First-principles data

With PBEsol, we obtain for the band of the antisymmetric C-H stretch of CH3 bonded to Si (2 modes per cell) at the reacting site after the step SiH3CH3(g) → SiH2CH3* + H* (at an adatom and the nearest rest atom (bare Si and bare Si)) on clean Si(111)-2×2 with adatoms (1.5 nm² cell) (remark: not checked against measurements; the product may have lower forms) an infrared band strength per cell for out-of-plane polarisation of 0.2 km/mol. Calculations on the band of the rock of NH2 bonded to Hf and Si (2 modes per cell) at the reacting site after the step N-H* + Hf(NEtMe)4 → N-Hf(NEtMe)3* + HNEtMe on α-cristobalite SiO₂(101) surface with 4.9 NH₂/nm² (1.6 nm² per periodic cell) with r2SCAN+rVV10 (remark: not checked against measurements; one of several forms of this termination; the product may have lower forms; less sure, as it couples to atoms that were held) yield an infrared band strength per cell for out-of-plane polarisation of 2.8 km/mol. With HSE06-D3(BJ), we obtain for the band of the free N-H stretch of hydrogen-bonded NH2 bonded to Al (one mode per cell) at the reacting site after the step N-H* + HfCl4 → N-HfCl3* + HCl on AlN(10-10) with all Al on-top sites singly occupied by NH₂ and all N on-top sites by H (0.9 nm² per periodic cell) (remark: not checked against measurements; the product may have lower forms) an infrared band strength per cell for out-of-plane polarisation of 0.4 km/mol. With PBEsol, we obtain for the band of the Mo-O stretch of O bonded to Al and Mo (one mode per cell) at the reacting site before the step O-MoF5* + H2O → O-MoF4(OH)* + HF (earlier: MoF6 binds at O-H and loses F as HF) on surface-hydroxylated α-Al₂O₃(0001) with bridge-bonded OH at an areal density of 15.3 nm⁻² (1.4 nm² per periodic cell) (remark: not checked against measurements; rough, from few k-points) an IR intensity per cell summed over both in-plane directions of 1.3 km/mol. With r2SCAN+rVV10, we obtain for the band of the scissor of NH2 bonded to Hf and Si (3 modes per cell) at the reacting site before the step N-HfCl3* + NH3 → N-HfCl2(NH2)* + HCl (earlier: HfCl4 binds at N-H and loses Cl as HCl) on β-Si3N4(0001) with 6.0 NH2 and 6.0 NH per nm² (1.5 nm² cell) (remark: not checked against measurements) an infrared band strength per cell for out-of-plane polarisation of 30 km/mol. With r2SCAN+rVV10, we obtain for the band of the scissor of CH2 bonded to C and Zn (one mode per cell) at the reacting site after the step O-H* + ZnEt2 → O-ZnEt* + C2H6 on hydroxyl-terminated monoclinic HfO₂(-111) with 2.3 terminal and 2.3 bridged OH per nm² (1.3 nm² per periodic cell) (remark: not checked against measurements; the product may have lower forms) an infrared band strength per cell for out-of-plane polarisation of 1.5 km/mol. Calculations on the band of the twist of CH2 bonded to C and N (mixed with the rock of CH3 bonded to C; the lower in wavenumber of 2 such; 2 modes per cell) at the reacting site after the step O-H* + Hf(NEtMe)4 → O-Hf(NEtMe)3* + HNEtMe on Ge(100)-(2×1) surface made up of H–Ge–Ge–OH dimers with all OH groups on one side of the row (1.3 nm² per periodic cell) with PBEsol (remark: not checked against measurements; the product may have lower forms; rough, from few k-points) yield an IR intensity per cell summed over both in-plane directions of 14 km/mol.